Computed values

crystal  case  functional  remark  result
a-InZnO (In:Zn = 1:3)  O atom (bonded to 2 In and 2 Zn; to 2 In and 1 Zn without the defect; 2.88 Å from the defect) at interstitial H (charge -1; as H on metal; nearest metals In at 1.8 Å, Zn at 2.5 Å, Zn at 2.6 Å, Zn at 2.7 Å and Zn at 3.2 Å)  LAK on r2SCAN geometries  such values missed their lab check; a learned potential made the glass; usually not the lowest form at this charge; the sign means little, as η is near 1  quadrupole coupling C_Q of ¹⁷O -1.75 MHz
amorphous In-Zn oxide (In:Zn = 1:5)  O atom (bonded to 4 Zn; 2.50 Å from the defect) at interstitial H (charge +1; as a hydroxyl; nearest metals Zn at 2.2 Å, Zn at 2.4 Å, Zn at 2.4 Å, Zn at 2.7 Å and In at 2.7 Å)  r2SCAN  such values missed their lab check; a learned potential made the glass; includes a lasting rearrangement of the glass  quadrupole coupling C_Q of ¹⁷O 2.59 MHz; field-gradient asymmetry η 0.73
amorphous Ga-Zn oxide (Ga:Zn = 2:1)  O atom (bonded to 2 Ga and 1 Zn at 1.81 to 2.00 Å), defect-free, quenched sample 6  HSE06 on r2SCAN geometries  such values missed their lab check; a learned potential made the glass  quadrupole coupling C_Q of ¹⁷O 4.93 MHz
amorphous In-Ga-Zn oxide (In:Ga:Zn = 2:3:1)  O atom (bonded to 1 In and 2 Ga; 2.79 Å from the defect) at an O vacancy (charge 0; the missing O was bonded to 2 In and 2 Ga; nearest metals Ga at 1.7 Å, In at 1.9 Å, Ga at 2.6 Å, In at 2.7 Å and Ga at 3.6 Å)  r2SCAN  such values missed their lab check; a learned potential made the glass  quadrupole coupling C_Q of ¹⁷O 4.12 MHz; field-gradient asymmetry η 0.49
a-InZnO (In:Zn = 5:1)  O atom (bonded to 3 In; 2.90 Å from the defect) at interstitial H (charge -1; as H on metal; nearest metals In at 1.9 Å, In at 1.9 Å, In at 3.2 Å, In at 3.2 Å and In at 3.5 Å)  LAK on r2SCAN geometries  such values missed their lab check; a learned potential made the glass; usually not the lowest form at this charge; includes a lasting rearrangement of the glass  quadrupole coupling C_Q of ¹⁷O 2.66 MHz
non-crystalline In–Ga–Zn oxide with [In]:[Ga]:[Zn] = 1:3:6  O atom (neighbours Zn at 1.88 Å (which has 3 O), Ga at 1.94 Å (4 O), Zn at 2.04 Å (4 O), Zn at 2.22 Å (4 O); 2.75 Å from the defect) at an O vacancy (charge +2; the missing O was bonded to 4 Zn; nearest metals Zn at 2.1 Å, Zn at 2.6 Å, Zn at 2.8 Å, Zn at 2.9 Å and Ga at 3.5 Å)  LAK on r2SCAN geometries  such values missed their lab check; a learned potential made the glass  quadrupole coupling C_Q of ¹⁷O 1.82 MHz; field-gradient asymmetry η 0.81
amorphous In-Ga-Zn oxide (In:Ga:Zn = 10:1:1)  O atom (bonded to 3 In at 2.00 to 2.12 Å), defect-free, quenched sample 7  HSE06 on r2SCAN geometries  such values missed their lab check; a learned potential made the glass  quadrupole coupling C_Q of ¹⁷O 5.04 MHz
a-InZnO (In:Zn = 2:1)  O atom (bonded to 4 In; 3.95 Å from the defect) at interstitial H (charge +1; as a hydroxyl; nearest metals In at 2.6 Å, Zn at 2.6 Å, In at 2.7 Å, In at 2.7 Å and In at 3.0 Å)  r2SCAN  such values missed their lab check; a learned potential made the glass; includes a lasting rearrangement of the glass  quadrupole coupling C_Q of ¹⁷O 2.67 MHz; field-gradient asymmetry η 0.64
non-crystalline In–Ga–Zn oxide with [In]:[Ga]:[Zn] = 1:1:4  O atom (bonded to 1 In and 3 Zn; 3.49 Å from the defect) at interstitial H (charge -1; as a hydroxyl; nearest metals Zn at 2.3 Å, Zn at 2.5 Å, Zn at 2.5 Å, Zn at 2.6 Å and Ga at 2.9 Å)  LAK on r2SCAN geometries  such values missed their lab check; a learned potential made the glass; it may ionize in a larger cell; metals trap two of the electrons, and in HSE06 such forms are almost never as stable as charge +1; includes a lasting rearrangement of the glass  quadrupole coupling C_Q of ¹⁷O 1.79 MHz
non-crystalline In–Ga–Zn oxide with [In]:[Ga]:[Zn] = 1:4:1  O atom (bonded to 2 Ga and 1 Zn; 3.36 Å from the defect) at interstitial H (charge -1; as H on metal; nearest metals In at 1.8 Å, In at 3.0 Å, Ga at 3.1 Å, Ga at 3.2 Å and Ga at 3.2 Å)  LAK on r2SCAN geometries  such values missed their lab check; a learned potential made the glass; usually not the lowest form at this charge; includes a lasting rearrangement of the glass  quadrupole coupling C_Q of ¹⁷O 2.03 MHz
amorphous Ga-Zn oxide (Ga:Zn = 1:1)  O atom (bonded to 1 Ga and 2 Zn; 3.34 Å from the defect) (the higher in coupling of 2 such) at an O vacancy (charge 0; the missing O was bonded to 1 Ga and 3 Zn; nearest metals Zn at 1.5 Å, Zn at 1.6 Å, Zn at 1.9 Å, Ga at 1.9 Å and Zn at 3.7 Å)  HSE06 on r2SCAN geometries  such values missed their lab check; a learned potential made the glass  quadrupole coupling C_Q of ¹⁷O 5.62 MHz
amorphous In-Ga-Zn oxide (In:Ga:Zn = 3:2:1)  O atom (bonded to 2 In and 2 Ga; 2.80 Å from the defect) at interstitial H (charge -1; as a hydroxyl; nearest metals Ga at 2.5 Å, Ga at 2.6 Å, Ga at 2.6 Å, In at 2.8 Å and In at 2.8 Å)  HSE06 on r2SCAN geometries  such values missed their lab check; a learned potential made the glass; it may ionize in a larger cell; metals trap two of the electrons, and in HSE06 such forms are almost never as stable as charge +1; includes a lasting rearrangement of the glass  quadrupole coupling C_Q of ¹⁷O -2.34 MHz
non-crystalline In–Ga–Zn oxide with [In]:[Ga]:[Zn] = 5:1:6  O atom (bonded to 2 In and 2 Zn at 1.96 to 2.30 Å), melt-quench model no. 6, without defects  HSE06 on r2SCAN geometries  such values missed their lab check; a learned potential made the glass  quadrupole coupling C_Q of ¹⁷O -3.61 MHz
a-GaZnO (Ga:Zn = 5:1)  O atom (bonded to 3 Ga and 1 Zn; to 3 Ga without the defect; 2.70 Å from the defect) at an O vacancy holding one H (charge -1; as H on metal; the missing O was bonded to 2 Ga and 1 Zn; nearest metals Ga at 1.4 Å, Ga at 1.8 Å, Zn at 2.8 Å, Ga at 3.2 Å and Ga at 3.3 Å)  LAK on r2SCAN geometries  such values missed their lab check; a learned potential made the glass; metals trap two of the electrons  quadrupole coupling C_Q of ¹⁷O -2.06 MHz
a-InGaO (In:Ga = 1:5)  O atom (bonded to 3 Ga; 3.72 Å from the defect) at an O vacancy holding one H (charge +1; as H on metal; the missing O was bonded to 3 Ga; nearest metals Ga at 1.9 Å, Ga at 2.1 Å, Ga at 2.4 Å, Ga at 3.4 Å and Ga at 3.6 Å)  LAK on r2SCAN geometries  such values missed their lab check; a learned potential made the glass; includes a lasting rearrangement of the glass  quadrupole coupling C_Q of ¹⁷O 6.72 MHz
non-crystalline In–Ga–Zn oxide with [In]:[Ga]:[Zn] = 3:1:1  O atom (bonded to 1 In, 1 Ga and 1 Zn at 1.89 to 2.01 Å), melt-quench model no. 5, without defects  r2SCAN  such values missed their lab check; a learned potential made the glass  quadrupole coupling C_Q of ¹⁷O -5.19 MHz; field-gradient asymmetry η 0.82